2H-MoS2 [P63/mmc], Ta on Mo's site next to interstitial H, 2H polytype, at the measured lattice, charge 0, C2v symmetry
functional: PBEsol
mean H–Mo distance (defect H to 2 Mo neighbours): 1.832 angstrom